Calculated properties

[PET-OMat-S (machine-learned potential)] Fe4NiGa2 (space group R-3m) (remark: without LO-TO splitting): maximum zone-center phonon frequency (no LO-TO splitting) = 269 cm^-1
[PBEsol] NbRu4Al3 (space group I4/mmm): atomic volume = 14 Å³ per atom
[MACE-MPA-0 (machine-learned potential)] YSc2GaN4 (space group P1, triclinic), P1 chemical order, 50% hetero-pairs: formation energy from the elements = -1.3 eV/atom
[TM] Ca2Fe2Ga2C (space group C2/m, monoclinic): density of states N(E) averaged over approximately EF ± 0.2 eV = 0.643 states/eV per atom, spin polarisation near the Fermi level = -15.84 %, largest single-site spin moment (m_max) = 0.558 μB
[PBEsol] InB3N4 (space group Cm, monoclinic): atomic volume = 10 Å³ per atom
[PET-OMat-S (machine-learned potential)] Sc4RuRh (space group I422, tetragonal), pressurized to 4 GPa: arithmetic mean of the Voigt and Reuss shear moduli = 24.77 GPa, E_Hill = 68.87 GPa, elastic stiffness coefficient c11 = 145.6 GPa, elastic stiffness coefficient c12 = 99.23 GPa, elastic stiffness coefficient c13 = 66.06 GPa, elastic stiffness coefficient c33 = 185.5 GPa
[r2SCAN] ordered In0.6Al0.2Ga0.2P0.2As0.8 (space group C2, monoclinic), biaxially strained by -4.5% in the (100) plane: computed Eg^dir = 0.855 eV
[r2SCAN+rVV10] WHfS2Te2 (space group P-3m1, trigonal), pressurized to 3 GPa: density of states N(E) averaged over approximately EF ± 0.4 eV = 0.433 states/eV per atom
[PBEsol+D3(BJ)] ZnAl2S2TeSe (space group P1), on the lattice of ZnGa2S2TeSe: computed Eg^dir = 2.107 eV
[LDA] Mn3Al (space group P63/mmc, hexagonal), in the Mn3Ga lattice (remark: doubtful): MCA energy (positive for easy-axis anisotropy) = -0.073 meV per atom, MAE density (easy axis if positive) = -1.074 MJ/m³, orbital moment of the most magnetic element = 0.000 μB
[r2SCAN] Hf4Ni3Zn (space group P4/mmm, tetragonal): formation energy from the elements = -0.3 eV/atom
[PBEsol] W2Co2NiRh (space group C2, monoclinic), biaxially strained by +1.6% in the (001) plane: atomic volume = 13 Å³ per atom
[HSE06] Be5Fe (space group F-43m), +3% uniaxial strain along [001]: density of states N(E) averaged over approximately EF ± 0.2 eV = 0.175 states/eV per atom, spin polarisation near the Fermi level = -47.43 %, largest single-site spin moment (m_max) = 2.571 μB
[rev-vdW-DF2] Mg2Ga2Te2Se3 (space group P-3m1, trigonal) (remark: without LO-TO splitting): maximum zone-center phonon frequency (no LO-TO splitting) = 295 cm^-1
[LDA] MgAuAs (space group P63/mmc, hexagonal) (remark: doubtful): density of states N(E) averaged over approximately EF ± 0.2 eV = 0.178 states/eV per atom
[PBEsol] LuFeSi (space group Cmcm): mass per unit volume = 9.212 g/cm^3, average nearest-neighbor distance ⟨dNN⟩ = 2.512 Å, unit cell dimension a = 3.337 Å, unit cell dimension b = 10.36 Å, c = 5.402 Å, minimum nearest-neighbour distance for Fe = 2.354 Å